compound & symmetry & system & theory & theoretical band gap [eV] \\
\hline
BaAuSn(11-20) slab & P-6m2 & 12.2 Å film & r2SCAN meta-GGA & 0.0 \\